Computed values

SCAN predicts that rhombohedral Al2MgS2Se2 [R-3m] (under biaxial strain of -0.8% in the (0001) plane) has a hole effective mass m_h* harmonically averaged over directions of 0.998 m_0.
LDA gives rhombohedral CsPt2Se3 [R-3m] (under biaxial strain of +2% in the (10-10) plane) a hole effective mass m_h* harmonically averaged over directions of 0.884 m_0, an E(ε) − E(0) of 3.722 meV atom⁻¹ and an average in-plane normal stress (+ tensile, − compressive) of 1.124 GPa.
LDA predicts that monoclinic AsSSe2Tl3 [Cm] (remark: doubtful: the gap is so narrow that the bands may be inverted) has a hole effective mass m_h* harmonically averaged over directions of 0.248 m_0.
PBE+D3(BJ) gives trigonal S7TeW4 [P3m1] (uniaxial [11-20] strain of +1.5%) (remark: doubtful: the gap is so narrow that the bands may be inverted) a hole effective mass m_h* harmonically averaged over directions of 0.886 m_0.
GGA-PBE gives tetragonal AlGaIn2P4 [P-4m2] (constrained to the In2GaAlAs4 lattice) a hole effective mass m_h* harmonically averaged over directions of 0.101 m_0, a Voigt–Reuss–Hill shear modulus of 34.43 GPa, a Hill-averaged Young's modulus of 79.20 GPa, a C11 of 88.05 GPa and a C12 of 4.73 GPa.
PBEsol+D3(BJ) gives Ga2AlAs3 [Imm2] (-1% biaxial strain in the (001) plane) a hole effective mass m_h* harmonically averaged over directions of 0.146 m_0, an E(ε) − E(0) of 1.637 meV atom⁻¹ and an average in-plane normal stress (+ tensile, − compressive) of -1.173 GPa.
GGA-PBE predicts that monoclinic CGeRb4S2Si2 [Cm] ([100] axis strained by +2.4%, remaining dimensions unchanged) (remark: doubtful) has a hole effective mass m_h* harmonically averaged over directions of 1.879 m_0.
vdW-DF-cx gives rhombohedral MgO6Zn5 [R3] (under biaxial strain of +1% in the (0001) plane) a hole effective mass m_h* harmonically averaged over directions of 0.588 m_0.
GLLB-SC gives gamma-Si3N4 [Fd-3m] (remark: doubtful) a hole effective mass m_h* harmonically averaged over directions of 0.871 m_0.
GGA-PBEsol predicts that rhombohedral Al3GaMgO8Zn [R3m] (under biaxial strain of +0.8% in the (0001) plane) (remark: doubtful) has a hole effective mass m_h* harmonically averaged over directions of 1.911 m_0.
LDA predicts that antifluorite lithium telluride has a hole effective mass m_h* harmonically averaged over directions of 0.458 m_0.
WC gives orthorhombic CKNTe [Pbcm] a hole effective mass m_h* harmonically averaged over directions of 1.597 m_0.
GGA-PBEsol gives tetragonal Ag2BaO2 [I4_1/amd] a hole effective mass m_h* harmonically averaged over directions of 0.561 m_0.
TPSS predicts that Na2SnCl6 [Fm-3m] (remark: doubtful) has a hole effective mass m_h* harmonically averaged over directions of 1.557 m_0.
GGA-PBEsol predicts that monoclinic HfO2 [P21/c] (at 3 GPa) (remark: doubtful) has a hole effective mass m_h* harmonically averaged over directions of 3.076 m_0.
mBJ gives monoclinic Ge2SSe3Sn2 [Pm] (shear strain of +3.6% between the [010] and [001] directions) a hole effective mass m_h* harmonically averaged over directions of 0.432 m_0.